Simulation summary

[r2SCAN+rVV10] ZrAu2OSe4 (space group P1): theoretical smallest direct gap = 0.92 eV
[r2SCAN] TiAl3N4 (space group P-43m): theoretical band gap = 0.00 eV